Computed values

With DD-r2SCANH with spin-orbit coupling, we obtain for monoclinic LaB3O6 in P2_1/c, monoclinic an excess of the least direct gap over the band gap by DD-r2SCANH of 0.00 eV.
Calculations on orthorhombic TiNbO4 in Pnc2, orthorhombic with r2SCAN+U yield a density of 5.01 g/cm³ and an energy above competing phases of -10 meV/atom.
With strained cells' stresses (r2SCAN), we obtain for rhombohedral Cu4TiTeSe3 in R3m, rhombohedral (temperature: 300, bands: hse06, carriers: electrons, doping: 19) a longitudinal modulus, as AMSET was given it of 109 GPa.
With PBEsol, for the best-conducting or the mean polarisation, we obtain for Ca4TlPb3 in Im-3m (wavelength: 800, thickness: 10) an energy of the lowest plasmon for the best-conducting or the mean polarisation of 11.17 eV.
With DFT (r2SCAN), we obtain for Y2O2S in Immm a magnetic moment of 0.00 μB per atom.
Calculations on the (11-1) surface of Cs3GaO3 in P21/c with DFT (r2SCAN) yield an ionization energy of 2.49 eV.
Calculations on MnSb2S4 in R-3m with hybrid DFT (HSE06) yield a calculated band gap of 1.26 eV. As measured, MnSb2S4 (phase not stated) has a band gap of 1.0 eV (600 to 750 K, thermal gap, electrical conductivity).
Calculations on monoclinic WMoTe4 in Cm, monoclinic with hybrid DFT (HSE06) yield a calculated least direct gap of 1.42 eV.
With hybrid DFT (HSE06), we obtain for LiMg2AuAs2 in I-42d a volume of 19.8 Å³ per atom.
Calculations on monoclinic LiHoMgWN4 in Pc, monoclinic with DFT (PBEsol) (remark: 4f moments left out) yield a magnetic moment of 0.00 μB per atom.
With phonons at Γ and the response to a field (r2SCAN), we obtain for rhombohedral Ag2PdO3 in R3c, rhombohedral (temperature: 900, bands: hse06, carriers: electrons, doping: 19) a static permittivity, as AMSET was given it of 15.5 and a polar phonon's effective energy of 32 meV.
With DFT (r2SCAN), we obtain for orthorhombic NaB3Se5 in Pna2_1, orthorhombic a bulk modulus of 28 GPa.
With hybrid DFT (HSE06), we obtain for cubic Li6Pr3Bi3Te4O24 in I4_132, cubic (remark: 4f levels left out) a calculated least direct gap of 4.75 eV.
With r2SCAN+rVV10, we obtain for monoclinic ZnAl6Si2 (010) in C2/m, monoclinic a surface energy of 1.03 J/m².
Calculations on tetragonal K2LiVSi2 in P-4m2, tetragonal with LAK yield a volume of 25.1 Å³ per atom.
Calculations on PbS2 in P-3m1 with DFT (r2SCAN) yield a density of 5.85 g/cm³ and a cohesive energy of 2.98 eV/atom.